Computed values

compound  case  method  result
H-terminated Ge(111) (one H per surface Ge atom)  etch step (*Ge)SiH(OH)2 + HCl(g) → *GeH + SiHCl(OH)2(g) (HCl breaking the last Si-Ge back bond), supercell cross-section 1.25 nm²  r²SCAN+rVV10  change in surface-normal dipole per cell at the TS vs. the pre-reaction surface (outward positive) -0.07 e Å; transition-state Hirshfeld charge of the reacting germanium atom 0.05 e; transition-state Hirshfeld charge of the reacting silicon atom 0.42 e; transition-state Hirshfeld charge of the reacting chlorine atom -0.21 e; transition-state Hirshfeld charge of the reacting hydrogen atom -0.02 e; outward surface dipole change per cell from before to after the step, with any gas-phase product removed 0.23 e Å
SiO2(101) (α-cristobalite, 4.9 Cl/nm²)  etch step (*O)3SiCl + HF(g) → (*O)2SiClF + *OH (HF breaking the Si-O back bond), supercell cross-section 1.63 nm²  r²SCAN+rVV10  dipole change Δμ per cell along the outward surface normal (adsorbed-product state minus starting surface) 0.06 e Å